Calculated properties

r2SCAN+rVV10 run on glassy phosphosilicate network of composition Si32P4O74 with 0.125 P atoms per Si, reaction Si-O + H2S → Si-SH + H-O of one molecule with one Si-O bond, representative scissile bond of 1.62 Å, attacked Si center 4-fold coordinated by O, departing O 2-fold by Si with a bond angle of 141° (remark: this method missed its lab check on reaction energies; the glass is a bond-switching model; other bonds change too) finished: Gibbs energy of reaction Δ_rG (25 °C, all partial pressures 1 bar) = 2.15 eV, Gibbs energy of reaction Δ_rG (400 °C, all partial pressures 1 bar) = 2.75 eV, Gibbs energy of reaction Δ_rG (900 °C, all partial pressures 1 bar) = 3.49 eV
r2SCAN+rVV10 run on a-HfSiO4, reaction Si-O + H2S → Si-SH + H-O of one molecule with one Si-O bond, scission of one typical 1.66 Å bond, first shell of attacked Si: 4 O, of departing O: 1 Si + 2 Hf, O-centered angles involving this bond 100° and 101° (remark: this method missed its lab check on reaction energies; a learned potential made the glass; other bonds change too; the search is unsure in glasses with a metal) finished: Gibbs energy of reaction Δ_rG (25 °C, all partial pressures 1 bar) = 2.05 eV, Gibbs energy of reaction Δ_rG (400 °C, all partial pressures 1 bar) = 2.68 eV, Gibbs energy of reaction Δ_rG (900 °C, all partial pressures 1 bar) = 3.48 eV
r2SCAN+rVV10 run on OSG (SiCOH) with one methyl group per Si atom (modeled as Si22C22O33H66), reaction Si-CH3 + HBr → Si-Br + CH4 of one molecule with one Si-CH3 bond, one typical bond, r = 1.84 Å, θ(Si–C–X) = 109°/112°/112°, nearest neighbors of attacked Si: 3 O and 1 C, of leaving C: 3 H and 1 Si (remark: this method missed its lab check on reaction energies; the glass is a bond-switching model) finished: ΔG_rxn (25 °C, gas-phase byproduct, each gas at 1 bar) = -0.91 eV, ΔG_rxn (400 °C, gas-phase byproduct, each gas at 1 bar) = -0.87 eV, ΔG_rxn (900 °C, gas-phase byproduct, each gas at 1 bar) = -0.80 eV
r2SCAN+rVV10 run on a-ZnSnO3, reaction Zn-O + NH3 → Zn-NH2 + H-O of one molecule with one Zn-O bond, attack on Zn with 4 O ligands, at one bond of length 1.92 Å selected for a low TS, leaving O attached to 2 Zn and 1 Sn at 123° and 125° relative to the bond (remark: this method missed its lab check on reaction energies; a learned potential made the glass; other bonds change too; the search is unsure in glasses with a metal; the attacked bond doesn't fully break) finished: Gibbs energy of reaction Δ_rG (25 °C, all partial pressures 1 bar) = 1.32 eV, Gibbs energy of reaction Δ_rG (400 °C, all partial pressures 1 bar) = 1.97 eV, Gibbs energy of reaction Δ_rG (900 °C, all partial pressures 1 bar) = 2.80 eV